DFT results

Q: What does r²SCAN+rVV10 give for cubic Pb2 Rb2 S3 [I2$_{1}$3, #199]?
A: The volume is 35.3 Å³ per atom.